NaSb$_4$F$_{13}$ in P1, no. 1 by r²SCAN+D3 → formation energy -2.53 eV per atom
Ce$_2$Ag$_8$Al$_9$ in R-3m, no. 166 by DFT-PBE → formation energy -0.25 eV per atom
Lu$_4$Ir$_7$Si$_6$ in Im-3m, no. 229 by DFT (r2SCAN) → formation energy -1.12 eV per atom
PbCO3 in Pmmn by r²SCAN+rVV10 → formation energy -1.46 eV per atom [lab value: PbCO3 (cerussite, Pnma): formation enthalpy = -700 kJ/mol (298 K)]